DFT results

| Crystal | Space group | Functional | Average volume per atom [Å3/atom] |
|---|---|---|---|
| monoclinic Na2Al2(PO4)2(SO4) | Cc, no. 9 | r2SCAN+rVV10 | 11.2 |
| triclinic SbAs3Se6 | P-1, no. 2 | vdW-DF-cx | 24.9 |